(010)-oriented CdZn4Se3Te2 surface (space group Imm2), 6.3 Å film by HSE06 → electron affinity 3.47 eV
(010)-oriented Pd4Au3 surface (space group Immm), 9.9 Å film by BEEF-vdW → work function 5.39 eV